Computed values

La₂ThN₃ (I4/mmm), (001)-oriented surface | GGA-PBE | E_vac − EF: 1.70 eV
Y₃ScO₆ (R3̄) | r²SCAN | mean atomic volume: 14.1 Å³/atom
dolomite-type BaTi(BO₃)₂ (R3̄) | r2SCAN+rVV10 | theoretical density: 4.24 g/cc | energy relative to the most stable decomposition products: 7 meV per atom | atomization energy per atom: 6.78 eV/atom
Si: silicon with 1 B and 1 F added, and 3 Si removed, in charge state −1, structure a322f1 | Our DFT code (PBEsol) | energy relative to the starting structure: -0.13 eV
ZnTe grown in a hydrogen ambient (10^0 bar, 1000 °C, anion share 0.8) with Li at a doping level of 10^19.5 cm⁻³ and given a post-growth anneal at 450 °C | VASP (PBEsol) | log₁₀ solid solubility (cm⁻³): 21.10 | supersaturation in energy terms: -0.464 eV
CsGaF4 (P4/mmm) | r²SCAN | E_f: -3.02 eV/atom
BeNH (P4/nmm) | HSE | calculated bandgap energy: 4.63 eV
BaAg2 (P6/mmm), (0001) surface | r²SCAN | specific surface energy: 0.69 J/m^2
ThRhSb₂ (P4/nmm) | GGA-PBEsol | E_f: -0.79 eV/atom
Cs₃LuAs₂ (Immm) | HSE | calculated bandgap energy: 0.66 eV
Li2HfO3 (C2/m) | r²SCAN | EST (hole): 0.75 eV | hole polaron level depth (ε_pol − E_VBM): 2.31 eV
YTaON₂ (Cc) | HSE | mean atomic volume: 12.6 Å³/atom